Simulation summary

[r2SCAN+rVV10] (101)-oriented α-cristobalite SiO₂ with surface concentrations of 2.4 × 10¹⁴ OSi(CH3)3/cm² and 2.4 × 10¹⁴ OH/cm², C atom (in a molecule with no bond to the surface; bonded to 3 F and C) of intact adsorbed CF3COOH, adsorbed at an areal density of 0.61/nm² (remark: one of several forms of this termination; at best metastable, as a reacted form is lower): smallest bond length d(C–F) = 1.33 Å, longest C–F bond length = 1.34 Å, C–C bond length = 1.55 Å, height above the topmost non-hydrogen atom of the adsorbate-free surface = 0.7 Å